Calculated properties

binary-encounter-Bethe (BEB) theory on G0W0 levels//ωB97X-D3(BJ) gives gaseous Ti(NH2)3 (name: triamidotitanium) (remark: not checked against measurements) an electron-impact total ionization cross section (TICS) at 50 eV of 12.5 Å², an electron-impact total ionization cross section (TICS) at 70 eV of 13.3 Å², an electron-impact total ionization cross section (TICS) at 100 eV of 13.0 Å², an electron-impact total ionization cross section (TICS) at 200 eV of 10.5 Å², an electron-impact total ionization cross section (TICS) at 500 eV of 6.25 Å² and an electron-impact total ionization cross section (TICS) at 1000 eV of 3.81 Å².
binary-encounter-Bethe (BEB) theory on G0W0 levels//ωB97X-D3(BJ) gives gaseous Sb(SiMe3)2 (name: bis(trimethylsilyl)antimony) (remark: not checked against measurements) an electron-impact total ionization cross section (TICS) at 50 eV of 32.0 Å², an electron-impact total ionization cross section (TICS) at 70 eV of 32.5 Å², an electron-impact total ionization cross section (TICS) at 100 eV of 30.5 Å², an electron-impact total ionization cross section (TICS) at 200 eV of 22.9 Å², an electron-impact total ionization cross section (TICS) at 500 eV of 12.9 Å² and an electron-impact total ionization cross section (TICS) at 1000 eV of 7.69 Å².
binary-encounter-Bethe (BEB) theory on G0W0 levels//ωB97X-D3(BJ) predicts that gaseous AlCl(NMe3) (name: chloro(trimethylamine)aluminium) (remark: not checked against measurements) has an electron-impact total ionization cross section (TICS) at 50 eV of 18.3 Å², an electron-impact total ionization cross section (TICS) at 70 eV of 18.8 Å², an electron-impact total ionization cross section (TICS) at 100 eV of 17.8 Å², an electron-impact total ionization cross section (TICS) at 200 eV of 13.6 Å², an electron-impact total ionization cross section (TICS) at 500 eV of 7.78 Å² and an electron-impact total ionization cross section (TICS) at 1000 eV of 4.66 Å².
binary-encounter-Bethe (BEB) theory on G0W0 levels//ωB97X-D3(BJ) predicts that gaseous InMe(SMe) (name: (methanethiolato)(methyl)indium) (remark: not checked against measurements) has an electron-impact total ionization cross section (TICS) at 50 eV of 15.3 Å², an electron-impact total ionization cross section (TICS) at 70 eV of 15.7 Å², an electron-impact total ionization cross section (TICS) at 100 eV of 14.9 Å², an electron-impact total ionization cross section (TICS) at 200 eV of 11.6 Å², an electron-impact total ionization cross section (TICS) at 500 eV of 6.81 Å² and an electron-impact total ionization cross section (TICS) at 1000 eV of 4.14 Å².
binary-encounter-Bethe (BEB) theory on G0W0 levels//ωB97X-D3(BJ) predicts that gaseous Zr(OEt) (name: ethoxozirconium) (remark: not checked against measurements) has an electron-impact total ionization cross section (TICS) at 50 eV of 14.5 Å², an electron-impact total ionization cross section (TICS) at 70 eV of 14.6 Å², an electron-impact total ionization cross section (TICS) at 100 eV of 13.8 Å², an electron-impact total ionization cross section (TICS) at 200 eV of 10.6 Å², an electron-impact total ionization cross section (TICS) at 500 eV of 6.14 Å² and an electron-impact total ionization cross section (TICS) at 1000 eV of 3.70 Å².
binary-encounter-Bethe (BEB) theory on G0W0 levels//ωB97X-D3(BJ) predicts that gaseous GaH(AsH3) (name: (arsine)hydridogallium) (remark: not checked against measurements) has an electron-impact total ionization cross section (TICS) at 50 eV of 10.0 Å², an electron-impact total ionization cross section (TICS) at 70 eV of 9.96 Å², an electron-impact total ionization cross section (TICS) at 100 eV of 9.22 Å², an electron-impact total ionization cross section (TICS) at 200 eV of 6.98 Å², an electron-impact total ionization cross section (TICS) at 500 eV of 4.11 Å² and an electron-impact total ionization cross section (TICS) at 1000 eV of 2.55 Å².
binary-encounter-Bethe (BEB) theory on G0W0 levels//ωB97X-D3(BJ) predicts that gaseous TaCl3(OiPr) (name: trichloro(isopropoxo)tantalum) (remark: not checked against measurements) has an electron-impact total ionization cross section (TICS) at 50 eV of 23.8 Å², an electron-impact total ionization cross section (TICS) at 70 eV of 25.1 Å², an electron-impact total ionization cross section (TICS) at 100 eV of 24.3 Å², an electron-impact total ionization cross section (TICS) at 200 eV of 19.1 Å², an electron-impact total ionization cross section (TICS) at 500 eV of 11.1 Å² and an electron-impact total ionization cross section (TICS) at 1000 eV of 6.73 Å².
binary-encounter-Bethe (BEB) theory on G0W0 levels//ωB97X-D3(BJ) predicts that gaseous GeMe2(iPr) (name: isopropyldimethylgermanium) (remark: not checked against measurements) has an electron-impact total ionization cross section (TICS) at 50 eV of 19.1 Å², an electron-impact total ionization cross section (TICS) at 70 eV of 19.8 Å², an electron-impact total ionization cross section (TICS) at 100 eV of 18.8 Å², an electron-impact total ionization cross section (TICS) at 200 eV of 14.4 Å², an electron-impact total ionization cross section (TICS) at 500 eV of 8.24 Å² and an electron-impact total ionization cross section (TICS) at 1000 eV of 4.94 Å².
binary-encounter-Bethe (BEB) theory on G0W0 levels//ωB97X-D3(BJ) predicts that gaseous SrS (name: strontium monosulfide) (remark: not checked against measurements) has an electron-impact total ionization cross section (TICS) at 50 eV of 15.2 Å², an electron-impact total ionization cross section (TICS) at 70 eV of 13.8 Å², an electron-impact total ionization cross section (TICS) at 100 eV of 11.8 Å², an electron-impact total ionization cross section (TICS) at 200 eV of 7.94 Å², an electron-impact total ionization cross section (TICS) at 500 eV of 4.10 Å² and an electron-impact total ionization cross section (TICS) at 1000 eV of 2.36 Å².
binary-encounter-Bethe (BEB) theory on G0W0 levels//ωB97X-D3(BJ) predicts that gaseous Zr(NMe2)2 (name: bis(dimethylamido)zirconium) (remark: not checked against measurements; a ground state's spin is unsure; spin-contaminated) has an electron-impact total ionization cross section (TICS) at 50 eV of 23.9 Å², an electron-impact total ionization cross section (TICS) at 70 eV of 24.5 Å², an electron-impact total ionization cross section (TICS) at 100 eV of 23.4 Å², an electron-impact total ionization cross section (TICS) at 200 eV of 18.1 Å², an electron-impact total ionization cross section (TICS) at 500 eV of 10.5 Å² and an electron-impact total ionization cross section (TICS) at 1000 eV of 6.30 Å².
binary-encounter-Bethe (BEB) theory on G0W0 levels//ωB97X-D3(BJ) predicts that gaseous Pt(CO)2(py) (name: dicarbonyl(pyridine)platinum) (remark: not checked against measurements) has an electron-impact total ionization cross section (TICS) at 50 eV of 25.5 Å², an electron-impact total ionization cross section (TICS) at 70 eV of 27.1 Å², an electron-impact total ionization cross section (TICS) at 100 eV of 26.7 Å², an electron-impact total ionization cross section (TICS) at 200 eV of 21.7 Å², an electron-impact total ionization cross section (TICS) at 500 eV of 13.0 Å² and an electron-impact total ionization cross section (TICS) at 1000 eV of 7.95 Å².
binary-encounter-Bethe (BEB) theory on G0W0 levels//ωB97X-D3(BJ) predicts that gaseous MoCp(OMe) (name: (cyclopentadienyl)(methoxo)molybdenum) (remark: not checked against measurements) has an electron-impact total ionization cross section (TICS) at 50 eV of 23.7 Å², an electron-impact total ionization cross section (TICS) at 70 eV of 24.6 Å², an electron-impact total ionization cross section (TICS) at 100 eV of 23.7 Å², an electron-impact total ionization cross section (TICS) at 200 eV of 18.7 Å², an electron-impact total ionization cross section (TICS) at 500 eV of 10.9 Å² and an electron-impact total ionization cross section (TICS) at 1000 eV of 6.62 Å².